Calculated properties

rev-vdW-DF2 gives N2H4* dissociation to NH2NH* and H* on Ir(211) with 1.6 preadsorbed methylcyclopentadienyl groups per nm² (periodic surface cell of 1.82 square nanometres) (remark: this method missed its lab check on clean surfaces' barriers; any barrier to entering the layer is left out) an ETS relative to the gas-phase reactant of -1.09 eV.

HSE06 on r2SCAN geometries predicts that MgZnO2 (Pmc21) with 6.25% of the O sites occupied by Cl (2.6×10²¹ cm⁻³) (ordered alloy, periodic array of neutral dopants, site beside 2 Mg and 2 Zn, at the undoped r2SCAN lattice, site symmetry m, no spin-orbit coupling) (remark: not checked against measurements; another form is close in energy, and other methods may prefer it) has a Fermi level referenced to the CBM in the charged, jellium-compensated undoped cell with as many conduction electrons of 1.692 eV.

r²SCAN predicts that interstitial copper (Cu_i) diffusion in calcium fluoride (space group Fm-3m) (path: the lowest for long-range travel, charge +2) (remark: a rival form or path lies close; not checked against measurements) has a migration volume (positive if pressure raises the barrier) of 11.9 Å3.

r2SCAN+rVV10 predicts that WF6 adsorbed on GaN(10-10) with one OH on each top Ga and one H on each top N (intact molecule, surface coverage 1.01 nm^-2) (remark: at best metastable, as a reacted form is lower in r2SCAN+rVV10; a bond of the surface opens) has a net charge of the adsorbed species by Bader partitioning of -0.50 e and a vacuum energy level shift on adsorption of 1.52 eV.

r2SCAN on HSE06 geometries gives substitutional gallium on the hafnium site adjacent to substitutional silicon on the hafnium site in HZO (space group Pc) (polar orthorhombic phase, Hf and Zr in alternate (001) planes, charge 0, spin 1/2, about C1 symmetry, nucleus: Ga with 4 O at 1.89 to 1.96 Å, part of the defect, 2.89 Å from the atom with the most spin) (remark: a lower, rearranged state exists) a nuclear quadrupole coupling constant (NQCC) of gallium-69 of 23.0 MHz and a Voronoi spin population of the atom of -0.001 electrons.

HSE06 on r2SCAN geometries gives a knocked-on antimony atom in antimony telluride (tetradymite structure, primary knock-on atom coordinated by 6 Te, 140-atom simulation cell at 0 K with the r2SCAN+rVV10 lattice, Miller-Bravais recoil direction [-1 0.39 0.61 0.14], 19° from the nearest bond direction, straight-line path passing 1.0 Å from the Te atom 2.8 Å ahead, single 20.6 eV recoil event) (remark: not checked against measurements) a trajectory's peak potential energy above that of the defect-free crystal of 13.76 eV.

RPBE ΔSCF on r2SCAN+rVV10 geometries predicts that a Br atom (bonded to Ti, and to Ru of the surface) of intact adsorbed TiBr4 on Ru(0001)-(2×2) with 0.25 ML of O in hcp sites (θ = 0.99 nm⁻²) (remark: not checked against measurements; partly dissociated, with a bond stretched by over 18%; at best metastable, as a reacted form is lower; a bond of the surface opens) has a Br 3d5/2 binding energy shift relative to Br bonded to Ti in gas-phase TiBr4 (work function of the adsorbate-free surface added) of -2.13 eV.

r2SCAN+rVV10 gives polar orthorhombic (Pca21) ZrO2 with Al on 6.25% of the cation sites and Ta on 6.25% of the cation sites (film constrained in plane to the (001) net of the polar phase, biaxially strained by -2%, own lowest-energy orientation, alloy modeled by one Zr28Al2Ta2O64 SQS) (remark: not checked against measurements) a computed band gap (counting any defect levels) of 4.15 eV.

PBEsol gives the band of the wag of NH2 bonded to Hf and N (mixed with the bend of OH bonded to Hf and Si; one mode per cell) at the reacting site after the step O-HfCl3* + N2H4 → O-HfCl2(NHNH2)* + HCl (earlier: HfCl4 binds at O-H and loses Cl as HCl) on α-cristobalite SiO2(101) with 4.9 single silanols per nm² (1.6 nm² cell) (remark: not checked against measurements; another conformer than in r2SCAN+rVV10; the product may have lower forms) an infrared intensity per cell for polarization perpendicular to the surface of 170 km/mol.

HSE06 on r2SCAN geometries gives an In atom (bonded to 5 O; 3.35 Å from the defect) at interstitial H (charge +1; as a hydroxyl; nearest metals Ga at 2.5 Å, In at 2.6 Å, In at 2.6 Å, In at 2.8 Å and Zn at 3.2 Å) in amorphous In-Ga-Zn oxide (In:Ga:Zn = 2:3:1) (remark: such values missed their lab check, which had only other elements; a learned potential made the glass; includes a lasting rearrangement of the glass) an indium-115 quadrupolar coupling C_Q of 271 MHz.

r2SCAN-D4//ωB97X-D3(BJ) predicts that the pre-reactive complex for gas-phase ligand exchange between RhHCl2 and BH3 to form RhH2Cl and BH2Cl (multiplicity = 3) (remark: not checked against measurements) has an enthalpy change from the free reactants at 298 K of -106.5 kJ mol⁻¹.

PBEsol on r2SCAN geometries gives an Co atom dissolved interstitially in amorphous LaAlO3 (q = -1, EF = Eg/2 above the VBM, average of the lowest-energy sites of all cells) (remark: not checked against measurements; a learned potential made the glass) a solution energy with bulk cobalt as the reference state of 3.57 eV and a solution energy referenced to the isolated Co atom of -2.25 eV.

RPBE//rev-vdW-DF2 gives the reaction OC(O)CHCO* → CHC(O)O* + CO* on Rh(100) (remark: not checked against measurements) a reaction energy with each species adsorbed separately of -0.87 eV.

HSE06 gives substitutional magnesium on the titanium site adjacent to a missing oxygen atom in antiferrodistortive strontium titanate (charge +1, spin 1/2, on the O site with 4 Sr and 2 Ti at a mean 2.49 Å, about C1 symmetry, nucleus: O with 2 Ti at 1.90 to 2.05 Å and 2 Sr at 2.62 to 2.68 Å, 2.85 Å from the atom with the most spin) (remark: this charge is never the stable one; some of the distortion may be the host's own) a smallest-magnitude principal value of the ¹⁷O hyperfine tensor of 0.49 MHz, a principal component of A(¹⁷O) with the second-largest magnitude of 0.55 MHz, a largest-magnitude principal value of the ¹⁷O hyperfine tensor of -15.4 MHz and a core spin-polarisation contribution to A_iso(¹⁷O) of 4.58 MHz.

ωB97X-D3(BJ) gives the transition state for protolytic elimination of HCl from IrCl3 + (CH3)3CNH2 to form Ir((CH3)3CNH)Cl2 in the gas phase (along the triplet reaction path) a distance between the H and Cl atoms of the bond being made of 1.33 Å and a forming-bond H-Cl Mayer BO of 0.84.

PBEsol on HSE06 geometries predicts that Sn on Si's site next to Te on Si's site in diamond cubic Si (space group Fd-3m) (charge +1, spin 1/2, about C3v symmetry, nucleus: Te with 3 Si at 2.62 to 2.63 Å and 1 Sn at 2.83 Å, part of the defect, 2.62 Å from the atom with the most spin) (remark: probably depends on the cell's size; the isotropic part lacks core polarization; in a test radical the isotropic part was over 25% off the all-electron value) has a ¹²⁵Te isotropic hyperfine coupling constant A_iso of -2507 MHz and an anisotropic ¹²⁵Te hyperfine constant b (A∥ = a + 2b) of -6.15 MHz.

rev-vdW-DF2 predicts that the reaction PtCl2(CO)2* + Si* → PtCl(CO)2* + SiCl* on Si-terminated PtSi(011) (axes b < a < c) precovered with 15.8 Si per nm² (1.58 nm² cell) (remark: this method missed its lab check on clean surfaces' barriers; the surface itself rearranges; an adsorbed state may be short-lived; the search may have missed a lower arrangement of the layer; a lower path, on which other bonds change too, may exist; the barrier may be too low, as DFT didn't follow the whole path; DFT didn't follow the whole path; further bonds break past the saddle) has an activation barrier with respect to the separately adsorbed reactants of 1.09 eV.

RPBE predicts that diffusion of Cr along the Cu(111)–β-Si3N4(0001) coincidence boundary (periodic interface cell with 9:1 surface cells, 0° between the lattices, Si3N4 strain -0.3% × -0.3%) (remark: the same calculation in r2SCAN missed its lab check; an idealized interface) has a [-101] diffusion activation energy, migration plus any defect formation of 1.53 eV, a [1-21] diffusion activation energy, migration plus any defect formation of 1.53 eV, an activation energy difference relative to bulk diffusion, along the easiest direction of -0.11 eV and a difference between grain-boundary and bulk activation energies plus segregation energy (lowest-barrier direction) of -0.70 eV.

r²SCAN predicts that substitutional beryllium on the molybdenum site in molybdenum monocarbide (space group P-6m2) (element-rich limits at μi = μi(pure element) or where a vacancy formation energy reaches zero, other compounds neglected) (remark: not checked against measurements) has a solution energy of Be under Mo-rich conditions, relative to bulk Be of 4.21 eV and a solution energy of Be under C-rich conditions, relative to bulk Be of 3.78 eV.

r2SCAN with half a core hole gives an O atom (neighbours Ga at 1.85 Å (which has 4 O), Ga at 1.87 Å (4 O), Ga at 1.91 Å (4 O); 2.35 Å from the defect) at an O vacancy (charge +2; the missing O was bonded to 4 Ga; nearest metals Ga at 2.1 Å, Ga at 2.1 Å, Ga at 2.1 Å, Ga at 2.2 Å and Ga at 3.3 Å) in amorphous indium gallium oxide with an atomic In:Ga ratio of 1:2 (1 eV broadening applied, energy calibrant: measured ZnO peak) (remark: such values missed their lab check; a learned potential made the glass) an O K-edge XANES onset energy at σ = 0.25 Mb of 532.78 eV, a centre of gravity of the oxygen K-edge X-ray absorption spectrum over 528–548 eV of 539.47 eV, an energy position of peak 1 of 4 in the O K-edge X-ray absorption near-edge structure of 536.0 eV, an O K-edge absorption peak energy (2nd of 4 peaks) of 539.0 eV, an O K-edge XANES peak position (peak 3 of 4) of 542.9 eV and an O K-edge XAS peak position (4th of 4 peaks) of 546.9 eV.

r²SCAN predicts that an In atom (bonded to 7 O; to 6 O without the defect; 3.76 Å from the defect) at an O vacancy (charge 0; the missing O was bonded to 2 In and 2 Ga; nearest metals Ga at 1.5 Å, Ga at 1.7 Å, In at 2.5 Å, In at 2.7 Å and In at 3.6 Å) in amorphous In-Ga oxide (In:Ga = 3:1) (remark: such values missed their lab check, which had only other elements; a learned potential made the glass) has an indium-115 quadrupolar coupling C_Q of 159 MHz and an electric field gradient asymmetry parameter of 0.83.

PBEsol ΔSCF on r2SCAN geometries gives Ge on Ga's site next to In on Ga's site in beta-Ga2O3 (space group C2/m) (charge +1, on the Ga site with 4 O at 1.84 to 1.87 Å and the Ga site with 6 O at 1.94 to 2.07 Å, atom: In with 6 O at 2.08 to 2.19 Å, part of the defect) (remark: such values missed their lab check, which had only other elements) an In 3d core-level binding energy shift relative to substitutional In on the Ga site in charge state 0 of 0.42 eV.

RPBE ΔSCF on r2SCAN+rVV10 geometries gives a surface N atom (bonded to 3 Ti, and to Zn of the adsorbate; level with the adsorbate-free surface's top heavy atom) beside the adsorbed product of the step N-H* + ZnEt2 → N-ZnEt* + C2H6 on NH-terminated TiN(111) (1 ML of NH on the sites of the next N layer) (θ = 1.08 nm⁻²) (remark: its lab check passed, but had no case like this; an idealized termination; the product may have lower forms) a N 1s core-level binding energy relative to EF (calibrated against one experimental peak) of 396.05 eV and a N 1s binding energy shift relative to the substrate peak of -1.17 eV.

B3LYP-D4/C-PCM with no outer waters predicts that aqueous [AsO3(C2H4NO2)]²⁻ (distorted tetrahedral, singlet, ligand bound by 1 amine N; ligand, in any protonation state: glycinate) has a highest ν_harm of 3497 1/cm.